Calculated properties

| compound | space group | system | theory | result |
|---|---|---|---|---|
| Cu1 Fe3 O6 | #206 | double counting: following, kelvin: 600 | PBEsol+DMFT at 600 K, paramagnetic | DMFT gap in the paramagnetic phase 0.0 eV; largest dynamically screened local magnetic moment along a single axis in the paramagnetic phase (DMFT) 4.51 μ_B; largest equal-time local moment ⟨m_z²⟩^(1/2) from dynamical mean-field theory (DMFT) 4.57 μ_B |
| TiRh3Bi12 | R-3 | double counting: fixed, bands: r2scan, kelvin: 600 | r2SCAN+DMFT at 600 K with a fixed double counting, paramagnetic | DMFT gap in the paramagnetic phase 0.0 eV; mass renormalisation factor within DMFT 1.09; DMFT electronic specific heat coefficient per formula unit 16.6 mJ/(mol K²); largest dynamically screened local magnetic moment along a single axis in the paramagnetic phase (DMFT) 0.16 μ_B; largest equal-time local moment ⟨m_z²⟩^(1/2) from dynamical mean-field theory (DMFT) 1.47 μ_B |
| Cr3Ga | Pm-3n | j: 0.78, double counting: fixed, bands: pbesol, kelvin: 600 | PBEsol+DMFT at 600 K with J = 0.78 eV and a fixed double counting, paramagnetic | DMFT gap in the paramagnetic phase 0.0 eV; largest dynamically screened local magnetic moment along a single axis in the paramagnetic phase (DMFT) 3.79 μ_B; largest equal-time local moment ⟨m_z²⟩^(1/2) from dynamical mean-field theory (DMFT) 3.98 μ_B |
| Ir1 Mn2 | #63 | double counting: fixed, kelvin: 600 | r2SCAN+DMFT at 600 K with a fixed double counting, paramagnetic | DMFT gap in the paramagnetic phase 0.0 eV; largest equal-time local moment ⟨m_z²⟩^(1/2) from dynamical mean-field theory (DMFT) 3.30 μ_B |